binary-encounter-Bethe (BEB) theory on Hartree-Fock orbitals with an ωB97M-V threshold run on gaseous Ta(NEt2)2, name: bis(diethylamido)tantalum (remark: not checked against measurements; Hartree-Fock's electronic state may differ from DFT's) finished: electron-impact ionisation rate coefficient for Maxwellian electrons at kT = 2 eV = 2.7e-15 m³/s, electron-impact ionisation rate coefficient for Maxwellian electrons at kT = 3 eV = 1.2e-14 m³/s, electron-impact ionisation rate coefficient for Maxwellian electrons at kT = 5 eV = 5.6e-14 m³/s, electron-impact ionisation rate coefficient for Maxwellian electrons at kT = 10 eV = 2.4e-13 m³/s
r²SCAN run on HfV2H4 [I41/a], r2SCAN structure finished: ⟨vF⟩ = 2.89 ×10⁵ m/s